DFT results

formula  case  method  remark  isotropic hyperfine parameter a for ¹¹B [MHz]  b(¹¹B) (A∥ = a + 2b) [MHz]
cubic BN  B vacancy defect (VB), charge -1, spin 1, about Cs symmetry, nucleus: B with 4 N at 1.51 to 1.60 Å, 3.04 Å from the atom with the most spin, mean of 2 alike  HSE06 hybrid DFT  in a test radical the isotropic part was over 25% off the all-electron value  -4.72  1.06